First-principles data

Calculations on Pb2AlYMg (P3m1, no. 156) with WC yield a density of states N(E) averaged over approximately EF ± 0.2 eV of 0.210 states/eV per atom.
With SCAN, we obtain for Ti4TaC5 (I4/m, no. 87) a density of states N(E) averaged over approximately EF ± 0.2 eV of 0.202 states/eV per atom.
With hybrid DFT (HSE06), we obtain for WHgN2 (P6_3/mmc, no. 194) a density of states N(E) averaged over approximately EF ± 0.2 eV of 0.262 states/eV per atom.
With DFT (PBEsol), we obtain for Mn3Ge (I4/mmm, no. 139) (-1% biaxial strain parallel to (100)) (remark: not the ground state) a density of states N(E) averaged over approximately EF ± 0.2 eV of 0.751 states/eV per atom, a mean magnitude of the group velocity on the Fermi surface of 2.656 10⁵ m/s, a near-EF spin polarization of -9.12 %, a highest spin moment of any atom of 1.730 μB, a total energy per atom referenced to zero strain of 1.954 meV/atom and a mean in-plane stress σ∥ (positive = tensile) of -2.844 GPa. In experiments on unstrained Mn3Ge (D0_22, I4/mmm), the ordered moment is 1.9 μB (for Mn, 298 K, composition Mn3.4Ge, site II).